Calculated properties

- LaLuAsBi (space group R3m), +3% biaxial strain in the (0001) plane, other dimensions held: r2SCAN meta-GGA mean distance to the nearest neighbour 3.080 Å, shortest distance from Bi to its first shell of neighbours 3.149 Å, longest distance from Bi to its first shell of neighbours 3.330 Å
- LuNiO3 (space group Pnma), +2.25% shear strain between [010] and [100]: r2SCAN meta-GGA mean distance to the nearest neighbour 1.977 Å, shortest distance from Ni to its first shell of neighbours 1.912 Å, longest distance from Ni to its first shell of neighbours 1.999 Å
- FeCoNi₂B₄ (space group Pm), uniaxially strained by +3% along [100], zero transverse strain: r2SCAN meta-GGA mean distance to the nearest neighbour 1.963 Å, shortest distance from Co to its first shell of neighbours 2.117 Å, longest distance from Co to its first shell of neighbours 2.187 Å
- TiMo₃Se₂Te₆ (space group P3m1), constrained to the ZrMo₃Se₂Te₆ lattice: r2SCAN+rVV10 mean distance to the nearest neighbour 2.683 Å, mean distance from the Ti site to its 6 nearest neighbours 2.673 Å
- BaCrMoO₆ (space group Cm), constrained to the CaCrMoO₆ lattice: DFT (PBEsol) mean distance to the nearest neighbour 1.831 Å, mean distance from the Ba site to its 6 nearest neighbours 2.572 Å
- Sb₂TeO₆ (space group Aea2): r2SCAN meta-GGA (remark: doubtful: two programs disagree under PBEsol) mean distance to the nearest neighbour 1.945 Å, lattice constant a 4.944 Å, lattice constant b 18.28 Å
- La₂CCl₂ (space group P-3m1), constrained to the Gd₂CCl₂ lattice: rVV10 mean distance to the nearest neighbour 2.741 Å, mean distance from the La site to its 6 nearest neighbours 2.763 Å
- Ca₂HfNbSe₆ (space group P4/mmm), constrained to the Sr₂HfNbSe₆ lattice: r2SCAN meta-GGA mean distance to the nearest neighbour 2.764 Å, mean distance from the Ca site to its 12 nearest neighbours 3.630 Å
- Pd6SiC2 (space group P-6), on the lattice of Ti6SiC2: r2SCAN meta-GGA mean distance to the nearest neighbour 2.256 Å, mean distance from the Pd site to its 2 nearest neighbours 2.243 Å
- NbRh₂Zn (space group I4/mmm), sheared by +3.6% between the [001] and [110] axes: r2SCAN meta-GGA mean distance to the nearest neighbour 2.654 Å, shortest distance from Rh to its first shell of neighbours 2.654 Å, longest distance from Rh to its first shell of neighbours 2.891 Å
- CH₃Cl₃Sn (space group Pnma), sheared by +3.6% between the [001] and [010] axes: r2SCAN+D3(BJ) mean distance to the nearest neighbour 1.685 Å, shortest distance from Sn to its first shell of neighbours 2.116 Å, longest distance from Sn to its first shell of neighbours 2.660 Å
- Cr2Ir (space group Cmcm), +3% biaxial strain in the (001) plane, other dimensions held: r2SCAN meta-GGA mean distance to the nearest neighbour 2.531 Å, shortest distance from Cr to its first shell of neighbours 2.479 Å, longest distance from Cr to its first shell of neighbours 2.967 Å
- SrAg₂Se₂ (space group C2/c), constrained to the SrAg₂Te₂ lattice: HSE06 hybrid DFT mean distance to the nearest neighbour 2.812 Å, mean distance from the Se site to its first shell of neighbours 2.752 Å
- S (space group C2/c), +3% shear strain between [010] and [001]: HSE06+D3 mean distance to the nearest neighbour 1.970 Å, shortest distance from S to its first shell of neighbours 1.970 Å, longest distance from S to its first shell of neighbours 2.142 Å
- Ag₂ScAlSTe₃ (space group P1), constrained to the Ag₂AlGaSTe₃ lattice: HSE06 hybrid DFT mean distance to the nearest neighbour 2.468 Å, mean distance from the Sc site to its 4 nearest neighbours 2.674 Å
- YAuSnS₃ (space group Cmcm), under biaxial strain of +1.5% in the (001) plane, other dimensions fixed: r2SCAN meta-GGA mean distance to the nearest neighbour 2.524 Å, shortest distance from Au to its first shell of neighbours 2.328 Å, longest distance from Au to its first shell of neighbours 2.328 Å
- CeSF (space group P4/nmm), under biaxial strain of +1.5% in the (001) plane, other dimensions fixed: DFT (PBEsol) mean distance to the nearest neighbour 2.651 Å, shortest distance from S to its first shell of neighbours 2.856 Å, longest distance from S to its first shell of neighbours 3.460 Å
- BaMg₆Ag₄ (space group P-6m2), sheared by +2.25% between the [11-20] and [0001] axes: r2SCAN meta-GGA mean distance to the nearest neighbour 2.872 Å, shortest distance from Ag to its first shell of neighbours 2.738 Å, longest distance from Ag to its first shell of neighbours 2.958 Å
- ScZn₃AlO₆ (space group R3m), under biaxial strain of -2.25% in the (11-20) plane, other dimensions fixed: HSE06 hybrid DFT mean distance to the nearest neighbour 1.915 Å, shortest distance from O to its first shell of neighbours 1.839 Å, longest distance from O to its first shell of neighbours 2.110 Å
- Ti₂Ni₄CdGa (space group P4/mmm), constrained to the Ti₂Ni₄InGa lattice: r2SCAN meta-GGA mean distance to the nearest neighbour 2.560 Å, mean distance from the Cd site to its 14 nearest neighbours 2.816 Å
- ordered NiGeTe₀.₅Se₀.₅ (space group P2₁), constrained to the Pt₂Ge₂TeSe lattice: r2SCAN meta-GGA mean distance to the nearest neighbour 2.540 Å, mean distance from the Ni site to its 6 nearest neighbours 2.568 Å
- In3GaAl2As6 (space group Cm), +2.4% biaxial strain in the (001) plane, other dimensions held: HSE06 hybrid DFT mean distance to the nearest neighbour 2.537 Å, shortest distance from Ga to its first shell of neighbours 2.495 Å, longest distance from Ga to its first shell of neighbours 2.543 Å
- CoNiPd₄ (space group Amm2), constrained to the IrNiPd₄ lattice: r2SCAN meta-GGA mean distance to the nearest neighbour 2.662 Å, mean distance from the Co site to its 12 nearest neighbours 2.728 Å
- CrCoPt₆ (space group P4mm), under biaxial strain of +2% in the (001) plane, other dimensions fixed: r2SCAN meta-GGA mean distance to the nearest neighbour 2.765 Å, shortest distance from Cr to its first shell of neighbours 2.784 Å, longest distance from Cr to its first shell of neighbours 2.803 Å